We ran HSE06 ΔSCF on r²SCAN geometries on an O atom (of a hydroxyl; neighbours Zn at 2.06 Å (which has 4 O), In at 2.30 Å (6 O), In at 2.37 Å (6 O); H at 0.970 Å; 0.97 Å from the defect) at interstitial H (charge -1; as a hydroxyl; nearest metals Zn at 2.7 Å, In at 2.7 Å, In at 2.8 Å, Zn at 2.8 Å and In at 3.0 Å) in indium zinc oxide (amorphous, 1 In per 1 Zn) (remark: a learned potential made the glass; it may ionize in a larger cell; metals trap two of the electrons, and in HSE06 such forms are almost never as stable as charge +1; includes a lasting rearrangement of the glass; without the cell's charged background, about 0.2 eV higher per unit of positive charge) and found that its core-level O 1s binding-energy shift (relative to its element's mean in the defect-free film) is 1.50 eV.
We ran HSE06 on r²SCAN+rVV10 geometries on wurtzite AlN co-doped with Zn (16.7% of cation sites) and Hf (16.7% of cation sites) ((0001) film at 0% biaxial strain, one quasi-random Al32Zn8Hf8N48 cell) (remark: this method missed its lab check) and found that its computed band gap (counting any defect levels) is 3.20 eV.
We ran PBEsol ΔSCF on r²SCAN+rVV10 geometries on an I atom (bonded to 3 Ru of the surface) of reacted SiI4 (split into I3Si (on Ru) and I (on Ru)) on Ru(0001) slab with H adatoms in threefold fcc sites at full monolayer coverage (coverage 0.99 per nm²) (remark: not checked against measurements; other products may be lower) and found that its core-level I 3d5/2 binding-energy shift (relative to I bonded to Si in gaseous SiI4, after adding the adsorbate-free surface's work function) is -1.87 eV.
We ran r²SCAN+rVV10 on the reaction C2H4(g) → C2H4* (addition to dangling bonds; one C atom bonds to each site) at two neighbouring rebonded atoms at a step's foot (bare Si and bare Si) on clean Si(001)-(2×1) surface with rebonded SB step edges (4.73 nm² cell) (remark: not checked against measurements; the steps were kept buckled, though a level form with spins is lower in some methods) and found that its adsorption energy before reaction (negative if bound) is -0.85 eV.
When Ti(OiPr)4 adsorbed on 4H-SiC(0001), with one H on each top Si atom (coverage 0.64 per nm², intact) is calculated with r²SCAN+rVV10, the net Bader charge on the adsorbate is -0.03 e and the vacuum level shift on adsorption is -0.42 eV.
When an O atom (bonded to 2 In, 1 Ga and 1 Zn; 2.81 Å from the defect) at an O vacancy holding two H (charge 0; as two H on metals; the missing O was bonded to 2 In and 1 Zn; nearest metals In at 2.0 Å, Zn at 2.3 Å, In at 2.4 Å, Ga at 2.8 Å and Ga at 3.4 Å) in non-crystalline In–Ga–Zn oxide with [In]:[Ga]:[Zn] = 3:2:1 is calculated with r2SCAN meta-GGA (remark: such values missed their lab check; a learned potential made the glass), the quadrupole coupling C_Q of ¹⁷O is 1.77 MHz and the field-gradient asymmetry η is 0.78.
We ran HSE06-D3(BJ)//r²SCAN+rVV10 with a CCSD(T) cluster correction on the reaction SiH2Cl2(g) → SiH2Cl* + Cl* (dissociative adsorption; SiH2Cl goes to the P atom and Cl to the Si atom) at the two atoms of one dimer (bare Si and bare P) on otherwise H-terminated Si(001)-(2×1) (2.36 nm² cell) (remark: not checked against measurements) and found that its adsorption energy before reaction (negative if bound) is -0.44 eV.
We ran HISS + transition-state theory with r²SCAN prefactors on V_O in amorphous In-Ga-Zn-O (In:Ga:Zn = 2:1:3 at. ratio) (162-atom sample no. 3) (remark: a learned potential made the glass; not checked against measurements; a lower path may be missing) and found that its activation energy of the defect's diffusivity (charge +2, 100 to 400 °C) is 1.49 eV and its log10 of the diffusivity's Arrhenius prefactor in cm²/s (charge +2, 100 to 400 °C) is -1.5.
We ran rev-vdW-DF2 on the reaction TaCl2* → TaCl* + Cl* on Si-terminated TaSi2(10-12) (remark: this method missed its lab check) and found that its activation barrier from the adsorbed reactant is 0.22 eV.
When the reaction Hf-O + H2O → Hf-OH + H-O of one molecule with one Hf-O bond in HfSiO4 with an amorphous structure (at one 2.24 Å bond picked as typical, with the attacked Hf bonded to 6 O, and the leaving O to 1 Si and 2 Hf at angles of 104° and 127° to the bond) is calculated with r²SCAN+rVV10 (remark: this method missed its lab check on reaction energies; a learned potential made the glass; other bonds change too; the search is unsure in glasses with a metal; the attacked bond doesn't fully break), the free energy of reaction (each gas at 1 bar, 25 °C) is 0.27 eV, the free energy of reaction (each gas at 1 bar, 400 °C) is 0.91 eV and the free energy of reaction (each gas at 1 bar, 900 °C) is 1.71 eV.
We ran LAK on r²SCAN geometries on an In atom (bonded to 6 O; 3.53 Å from the defect) at an O vacancy holding one H (charge -1; as H on metal; the missing O was bonded to 3 In and 1 Ga; nearest metals In at 1.6 Å, In at 1.8 Å, In at 2.2 Å, Zn at 3.5 Å and Ga at 3.6 Å) in glassy InGaZnO4 (remark: such values missed their lab check, which had only other elements; a learned potential made the glass; metals trap two of the electrons, and in HSE06 such forms are almost never as stable as charge +1) and found that its quadrupole coupling C_Q of ¹¹⁵In is 266 MHz.
We ran r2SCAN meta-GGA on an O atom (bonded to 1 In, 1 Ga and 2 Zn; 2.19 Å from the defect) at interstitial H (charge +1; as a hydroxyl; nearest metals In at 2.5 Å, In at 2.6 Å, Zn at 2.7 Å, In at 2.8 Å and Zn at 2.8 Å) in amorphous In-Ga-Zn oxide (In:Ga:Zn = 1:1:2) (remark: not checked against measurements; a learned potential made the glass; without the cell's charged background, about 0.2 eV higher per unit of positive charge; with the core hole its sign may differ) and found that its initial-state O 1s binding-energy shift (relative to its element's mean in the defect-free film) is 0.38 eV and its initial-state O 1s binding-energy shift (relative to the same atom without the defect) is 0.12 eV.
We ran r²SCAN-D4//ωB97X-D3(BJ) on the Cl⁻ + GaCl2(C2H4)⁺ ion-pair channel of gas-phase GaCl3(C2H4) under electron impact (remark: not checked against measurements) and found that its thermochemical threshold energy at 0 K is 7.69 eV.
When cyclopentadienyl formation via cyclo[CH(SiCl3)CHCHCHCH]* → C5H5* + SiCl3* on MnP-type RhSi(011) with Si termination (lattice constants b < a < c) is calculated with harmonic transition-state theory on rev-vdW-DF2 (remark: this method missed its lab check on barriers), the log10 of the forward rate constant in s⁻¹ (200 °C) is -2.2, the log10 of the forward rate constant in s⁻¹ (300 °C) is 0.8, the log10 of the forward rate constant in s⁻¹ (400 °C) is 2.9, the log10 of the backward rate constant in s⁻¹ (300 °C, per site at unit coverages) is -3.8 and the log10 of the reaction probability per collision from the gas (300 °C) is -3.8.
We ran harmonic transition-state theory on rev-vdW-DF2 on the reaction Mo(NH)Cl4* → Mo(NH)Cl3* + Cl* on Mo/N-terminated β-Mo2N(001) (remark: this method missed its lab check on barriers) and found that its log10 of the forward rate constant in s⁻¹ (200 °C) is 10.7, its log10 of the forward rate constant in s⁻¹ (300 °C) is 11.2 and its log10 of the forward rate constant in s⁻¹ (400 °C) is 11.4.
When the gas-phase reaction RhF4 → RhF3 + F is calculated with optB88-vdW//PBE0-D3(BJ) (remark: not checked against measurements), the reaction enthalpy at 298 K is 339.1 kJ/mol.